Q: What does rev-vdW-DF2 give for *Al(CH2CHCH2)I → *Al(CH2CHCH2) + *I on the Al/Ni-terminated NiAl(110) facet (remark: this method missed its lab check; only an estimate, as no saddle converged)?
A: The intrinsic activation energy of the surface step, from the adsorbed reactant is 0.11 eV.

Q: What does LAK ΔSCF on r2SCAN geometries give for an O atom (neighbours Zn at 1.91 Å (which has 4 O), Zn at 1.93 Å (4 O), Zn at 2.02 Å (3 O), Zn at 2.14 Å (3 O); 2.83 Å from the defect) at an O vacancy (charge 0; the missing O was bonded to 4 Zn; nearest metals Zn at 1.7 Å, Zn at 1.9 Å, Zn at 1.9 Å, Zn at 3.0 Å and In at 3.4 Å) in a-In–Ga–Zn–O with cation ratio In:Ga:Zn = 1:1:4 (remark: not checked against measurements; a learned potential made the glass)?
A: The EB(O 1s) − ⟨EB(O 1s, defect-free film)⟩ is -0.50 eV.

Task: estimate the RPBE on rescaled PBEsol geometries result for the step edge parallel to [1-11] between (110) terraces of WSi2 (tungsten silicide) (C11b structure, unreconstructed, one layer high, from the vicinal (2 1 -1) surface with terraces 5.9 Å wide, lowest-energy edge termination in PBEsol at midway chemical potentials, whose least coordinated atom is Si with 5 neighbours, stoichiometric) (remark: such dipoles came out smaller than the few measured ones).
Answer: step-induced dipole moment μ per edge repeat (μ > 0 lowers the work function) -0.217 D

Q: What does r2SCAN meta-GGA give for wurtzite AlN co-doped with Ca (8.33% of cation sites) and Hf (8.33% of cation sites) (stress-free, one Al40Ca4Hf4N48 SQS, homogeneous ferroelectric reversal along the path through the layered-hexagonal nonpolar reference) (remark: the same calculation in r2SCAN+rVV10 missed its lab check; real films switch at far lower fields)?
A: The intrinsic coercive field for forward switching, from the steepest slope of the energy path is 25.0 MV/cm and the intrinsic coercive field for backward switching, from the steepest slope of the energy path is 23.0 MV/cm.

Task: estimate the PW6B95-D3(BJ)//ωB97X-D3(BJ) result for the gas-phase reaction of NbF5 with HN(CH3)2 to form Nb(N(CH3)2)F4 by proton transfer and HF elimination (remark: the same calculation in ωB97M-V missed its lab check on activation energies; the saddle lies below the separated products).
Answer: activation enthalpy at 298 K relative to the separated reactants on the singlet surface 36.1 kJ mol⁻¹

Q: What does rev-vdW-DF2 give for an ordered monolayer of the thiol C2H6S (R-SH → RS* + ½ H2, R = ethyl) on adsorbate-free Cu(100) surface (remark: this kind of calculation missed its lab check; without the metal adatoms that real thiolates bind)?
A: The most favourable monolayer density in terms of energy per molecule (of 3.94, 4.51 and 5.26) is 3.94 molecules/nm².

Q: What does r2SCAN meta-GGA give for an O atom (neighbours Zn at 1.83 Å (which has 3 O), Ga at 1.93 Å (5 O), In at 2.07 Å (5 O); 2.55 Å from the defect) at interstitial H (charge -1; as H on metal; nearest metals Zn at 1.7 Å, Ga at 1.8 Å, In at 2.6 Å, Ga at 3.2 Å and Zn at 3.2 Å) in a-In–Ga–Zn–O with cation ratio In:Ga:Zn = 3:1:2 (remark: not checked against measurements; a learned potential made the glass; usually not the lowest form at this charge; without the cell's charged background, about 0.2 eV higher per unit of positive charge; with the core hole its sign may differ)?
A: The ΔEB(O 1s, initial state) with respect to the pristine-film O average is -0.73 eV and the O 1s BE shift (initial state only, same atom, defective minus pristine) is -0.57 eV.

Q: What does r2SCAN+rVV10 give for a Ru_i center in greenockite (cadmium(II) sulfide) (remark: the spin is unsure; a lower state may be missing)?
A: The m_loc(Ru), q = 0, PAW-sphere projection is 1.68 Bohr magnetons.